Cu2S3 in R-3m
functional: PBEsol+DMFT
largest lasting magnetic moment of any d shell in the paramagnetic regime: 0.025 μ_B
max. instantaneous d moment: 0.558 μ_B
quasiparticle mass enhancement factor m*/m_b: 1.017

intermetallic Hf2Co2Cu in P4/mbm, No. 127
functional: PET-OMat-S (machine-learned potential)
remark: without LO-TO splitting
maximum zone-center phonon frequency (no LO-TO splitting): 245 cm-1

MgScSi6 (magnesium scandium silicide) in P4/mmm, No. 123, lattice parameters set to MgScGa6 values
functional: GGA-PBEsol
bulk modulus: 57 GPa

intermetallic Co2AgAl in P4/mmm, No. 123
functional: LDA
remark: doubtful: it includes the strain energy of another functional's geometry
ΔH_f: 0.1 eV per atom